Simulation summary

crystal & functional & remark & result & experiment \\
\hline
Fm-3m KF(100) on R-3m RbLuSe2(10-14) & r²SCAN+rVV10 with HSE06 band edges & - & valence band discontinuity ΔE_v (positive if higher in KF) -4.63 eV; conduction band discontinuity ΔE_c (positive if higher in KF) 1.11 eV & - \\
Pm-3m SrTiO3(100) on Pbam Bi2Al4O9(010), fit 4 & r²SCAN+rVV10 with HSE06 band edges & - & valence band discontinuity ΔE_v (positive if higher in SrTiO3) -0.137 eV; conduction band discontinuity ΔE_c (positive if higher in SrTiO3) -0.661 eV & - \\
tetragonal PbClF(001)/cubic Ge(110) heterojunction, coincidence cell 2 & r²SCAN+rVV10 with HSE06 band edges & - & valence band discontinuity ΔE_v (positive if higher in PbClF) -3.40 eV; conduction band discontinuity ΔE_c (positive if higher in PbClF) 0.211 eV & - \\
cubic BaF2(110)/cubic SnF3(110) heterojunction & r²SCAN+rVV10 with HSE06 band edges & - & valence band discontinuity ΔE_v (positive if higher in BaF2) -0.663 eV; conduction band discontinuity ΔE_c (positive if higher in BaF2) 4.20 eV & - \\
orthorhombic SrSnO3(010)/cubic Ba2MgWO6(100) heterojunction & r²SCAN+rVV10 with HSE06 band edges & - & valence band discontinuity ΔE_v (positive if higher in SrSnO3) 0.228 eV; conduction band discontinuity ΔE_c (positive if higher in SrSnO3) -0.487 eV & - \\
monoclinic LaNbO4(110)/hexagonal CdS(11-20) heterojunction & r²SCAN+rVV10 with HSE06 band edges & - & valence band discontinuity ΔE_v (positive if higher in LaNbO4) -0.360 eV; conduction band discontinuity ΔE_c (positive if higher in LaNbO4) 2.71 eV & - \\
Pm-3m RbCaF3(100) on I-4 ZnIn2Te4(001), fit 2 & r²SCAN+rVV10 with HSE06 band edges & - & valence band discontinuity ΔE_v (positive if higher in RbCaF3) -4.80 eV; conduction band discontinuity ΔE_c (positive if higher in RbCaF3) 2.47 eV & - \\
tetragonal SnO2(100)/tetragonal LuVO4(110) heterojunction, coincidence cell 2 & r²SCAN+rVV10 with HSE06 band edges & - & valence band discontinuity ΔE_v (positive if higher in SnO2) -0.102 eV; conduction band discontinuity ΔE_c (positive if higher in SnO2) -1.67 eV & - \\
cubic NaF(100)/rhombohedral Ca2AsI(10-14) heterojunction & r²SCAN+rVV10 with HSE06 band edges & - & valence band discontinuity ΔE_v (positive if higher in NaF) -5.80 eV; conduction band discontinuity ΔE_c (positive if higher in NaF) 0.930 eV & - \\
orthorhombic perovskite NaMgF3(010)/orthorhombic Bi2TeO5(100) heterojunction & r²SCAN+rVV10 with HSE06 band edges & - & valence band discontinuity ΔE_v (positive if higher in NaMgF3) -3.11 eV; conduction band discontinuity ΔE_c (positive if higher in NaMgF3) 3.41 eV & - \\
cubic K2O(110)/orthorhombic Rb2S3(110) heterojunction, coincidence cell 2 & r²SCAN+rVV10 with HSE06 band edges & - & valence band discontinuity ΔE_v (positive if higher in K2O) 0.630 eV; conduction band discontinuity ΔE_c (positive if higher in K2O) 1.45 eV & - \\
TiO2(101) (P42/mnm)/hexagonal PrBr3(10-10) heterojunction & r²SCAN+rVV10 with HSE06 band edges & 4f levels left out & valence band discontinuity ΔE_v (positive if higher in TiO2) -0.0577 eV; conduction band discontinuity ΔE_c (positive if higher in TiO2) -0.993 eV & - \\
Fm-3m NaH(100) on I4/mmm Sr4As2O(001) & r²SCAN+rVV10 with HSE06 band edges & - & valence band discontinuity ΔE_v (positive if higher in NaH) -1.54 eV; conduction band discontinuity ΔE_c (positive if higher in NaH) 1.61 eV & - \\
F-43m InP(100) on Fd-3m Si(100) & r²SCAN+rVV10 with HSE06 band edges & - & valence band discontinuity ΔE_v (positive if higher in InP) -0.417 eV; conduction band discontinuity ΔE_c (positive if higher in InP) -0.151 eV & the interface of Si with InP: valence band offset = 0.57 eV (in size, photoemission), conduction band offset = 0.41 eV (Si's edge is the higher, (110) face, amorphous Si on InP(110), staggered gaps, photoemission) \\
tetragonal ZnF2(100)/marcasite-type OsSb2(110) heterojunction & r²SCAN+rVV10 with HSE06 band edges & - & valence band discontinuity ΔE_v (positive if higher in ZnF2) -3.58 eV; conduction band discontinuity ΔE_c (positive if higher in ZnF2) 1.69 eV & - \\
cubic AgCl(100)/rhombohedral KBrO3(11-20) heterojunction & r²SCAN+rVV10 with HSE06 band edges & - & valence band discontinuity ΔE_v (positive if higher in AgCl) 1.33 eV; conduction band discontinuity ΔE_c (positive if higher in AgCl) -1.09 eV & - \\
Fm-3m K2Te(110) on Fm-3m LiH(100) & r²SCAN+rVV10 with HSE06 band edges & - & valence band discontinuity ΔE_v (positive if higher in K2Te) 0.296 eV; conduction band discontinuity ΔE_c (positive if higher in K2Te) -0.886 eV & - \\
P-3m1 MgI2(0001) on Fm-3m RbBr(100) & r²SCAN+rVV10 with HSE06 band edges & - & valence band discontinuity ΔE_v (positive if higher in MgI2) -0.0228 eV; conduction band discontinuity ΔE_c (positive if higher in MgI2) -1.24 eV & - \\
F-43m GaAs(110) on Pbca PdSe2(001) & r²SCAN+rVV10 with HSE06 band edges & - & valence band discontinuity ΔE_v (positive if higher in GaAs) 0.118 eV & - \\
cubic BaSnO3(100)/tetragonal Ba3In2O6(001) heterojunction & r²SCAN+rVV10 with HSE06 band edges & - & valence band discontinuity ΔE_v (positive if higher in BaSnO3) -0.826 eV; conduction band discontinuity ΔE_c (positive if higher in BaSnO3) -0.358 eV & - \\
tetragonal BaTiO3(100)/cubic ZnSe(100) heterojunction, coincidence cell 2 & r²SCAN+rVV10 with HSE06 band edges & - & valence band discontinuity ΔE_v (positive if higher in BaTiO3) -1.70 eV; conduction band discontinuity ΔE_c (positive if higher in BaTiO3) -0.762 eV & - \\
orthorhombic Li2PdO2(001)/tetragonal Ag4SiO4(101) heterojunction & r²SCAN+rVV10 with HSE06 band edges & - & valence band discontinuity ΔE_v (positive if higher in Li2PdO2) 0.410 eV; conduction band discontinuity ΔE_c (positive if higher in Li2PdO2) 1.86 eV & - \\
cubic SrO(100)/monoclinic In2Ge2O7(010) heterojunction & r²SCAN+rVV10 with HSE06 band edges & - & valence band discontinuity ΔE_v (positive if higher in SrO) 1.91 eV; conduction band discontinuity ΔE_c (positive if higher in SrO) 2.81 eV & - \\
trigonal SnSe2(0001)/hexagonal MgTe(10-10) heterojunction & r²SCAN+rVV10 with HSE06 band edges & - & valence band discontinuity ΔE_v (positive if higher in SnSe2) -0.473 eV; conduction band discontinuity ΔE_c (positive if higher in SnSe2) -2.32 eV & - \\
cubic ScPtSb(110)/cubic ScAuSn(110) heterojunction & r²SCAN+rVV10 with HSE06 band edges & - & valence band discontinuity ΔE_v (positive if higher in ScPtSb) -0.126 eV; conduction band discontinuity ΔE_c (positive if higher in ScPtSb) 0.495 eV & - \\
monoclinic HfS3(001)/tetragonal AlInP2(100) [zincblende (110)] heterojunction & r²SCAN+rVV10 with HSE06 band edges & - & valence band discontinuity ΔE_v (positive if higher in HfS3) -0.556 eV; conduction band discontinuity ΔE_c (positive if higher in HfS3) -0.805 eV & - \\
rock-salt LiF(100)/cubic CdS(110) heterojunction & r²SCAN+rVV10 with HSE06 band edges & - & valence band discontinuity ΔE_v (positive if higher in LiF) -3.52 eV; conduction band discontinuity ΔE_c (positive if higher in LiF) 6.22 eV & - \\
Fm-3m Li2O(111) on Fm-3m CeO2(111) & r²SCAN+rVV10 with HSE06 band edges & - & valence band discontinuity ΔE_v (positive if higher in Li2O) 1.40 eV; conduction band discontinuity ΔE_c (positive if higher in Li2O) 4.59 eV & - \\
tetragonal ZnF2(100)/zircon-type NbBO4(110) heterojunction & r²SCAN+rVV10 with HSE06 band edges & - & valence band discontinuity ΔE_v (positive if higher in ZnF2) -1.57 eV; conduction band discontinuity ΔE_c (positive if higher in ZnF2) 0.283 eV & - \\
cubic MgAl2O4(110)/perovskite CaSnO3(001) heterojunction & r²SCAN+rVV10 with HSE06 band edges & - & valence band discontinuity ΔE_v (positive if higher in MgAl2O4) -0.108 eV; conduction band discontinuity ΔE_c (positive if higher in MgAl2O4) 2.95 eV & - \\
rock-salt LiH(100)/rock-salt KI(110) heterojunction & r²SCAN+rVV10 with HSE06 band edges & - & valence band discontinuity ΔE_v (positive if higher in LiH) 0.926 eV; conduction band discontinuity ΔE_c (positive if higher in LiH) 0.178 eV & - \\
tetragonal MgF2(110)/hexagonal BN(0001) heterojunction & r²SCAN+rVV10 with HSE06 band edges & - & valence band discontinuity ΔE_v (positive if higher in MgF2) -4.90 eV; conduction band discontinuity ΔE_c (positive if higher in MgF2) -0.788 eV & - \\